r2SCAN with HSE06 band edges gives a N interstitial in O6 Pb2 Ti1 Zr1 (R3m, #160) (optimal growth conditions for doping, N at -1.03 eV on a chemical-potential scale where the pure element is 0) (remark: a lower state may be missing; not checked against measurements) a formation energy at the VBM for charge state +3 of 0.43 eV, a formation energy at the VBM for charge state +2 of 2.02 eV, a formation energy at the VBM for charge state +1 of 3.66 eV, a formation energy at the VBM for charge state 0 of 4.78 eV, a formation energy at the VBM for charge state -1 of 6.50 eV and a defect formation energy E^f for a mid-gap Fermi level of 4.56 eV.

HSE06 predicts that interstitial P in tetragonal PbTiO3 (P4mm) (with the pure elements as reservoirs) (remark: a lower state may be missing; an unsure finite-size correction; not checked against measurements) has a formation energy at the VBM for charge state +5 of -6.24 eV.